Ga4P2AsSb [P-42m], constrained to the In4P2AsSb lattice / GFN1-xTB (tight binding) / bulk modulus B: 27 GPa
TiAs [Fm-3m] / AM05 / bulk modulus B: 128 GPa
SnSi3 [P-4m2] / vdW-DF-cx / bulk modulus B: 71 GPa
Ta3SiC4 [P-43m] / DFT (PBEsol) / bulk modulus B: 220 GPa
cubic Laves phase Zn2Hf / DFT (PBE) / bulk modulus B: 111 GPa
Al2SeS [P63mc] / PBE+D3(BJ) / bulk modulus B: 33 GPa
TaNb2VO10 [P-4] / MACE-MPA-0 (machine-learned potential) (remark: doubtful) / bulk modulus B: 72 GPa
Bi3Al2In [P3m1], constrained to the InAl2Sb3 lattice / PET-OMat-S (machine-learned potential) / bulk modulus B: 56 GPa
B2 MoW / EAM (force field) / bulk modulus B: 295 GPa
LaLuF6 [P2/m] / SevenNet-l3i5 (machine-learned potential) / bulk modulus B: 81 GPa
RuHf [Pm-3m], constrained to the HfCo lattice / r2SCAN meta-GGA / bulk modulus B: 270 GPa
Al3PAs2 [P3m1] / DFT-LDA / bulk modulus B: 80 GPa
ZnCoOSe [P3m1] / CHGNet 0.3.0 (machine-learned potential) / bulk modulus B: 65 GPa
RuCoGeSi [P4mm] / PET-OMat-S (machine-learned potential) / bulk modulus B: 180 GPa
NbAlBa2O6 [Fm-3m] / RPBE / bulk modulus B: 147 GPa
Al2GaBSb4 [P3m1] / SevenNet-0 (machine-learned potential) / bulk modulus B: 47 GPa
YCaPS [P4/mmm], constrained to the CaYAsS lattice / SevenNet-0 (machine-learned potential) / bulk modulus B: 56 GPa
W3ZrSi4 [Pmm2] / PET-OMat-S (machine-learned potential) (remark: doubtful: it relaxed to a cell whose proportions differ from the given one's by over 8%) / bulk modulus B: 180 GPa
Sc2YLaO6 [Fm-3m] / MACE-MPA-0 (machine-learned potential) / bulk modulus B: 164 GPa
Tl2ClBr [P4mm] / DFT-LDA / bulk modulus B: 41 GPa
TiTaAl2 [P4/mmm] / PET-OMAD-S (machine-learned potential) / bulk modulus B: 128 GPa
In3As2Sb [I-4m2] / DFT (PBEsol) / bulk modulus B: 51 GPa
α-quartz SiO2 [P3221] / rigid-ion Morse (force field) / bulk modulus B: 38 GPa [measured: bulk modulus = 36.5 GPa (quartz, isotropic polycrystalline average)]
β-Ti / PET-OMat-S (machine-learned potential) (remark: doubtful: the cell is unstable against strain in DFT) / bulk modulus B: 94 GPa [measured: bulk modulus = 89.6 GPa (β, adiabatic, just above the transformation temperature to the β-phase)]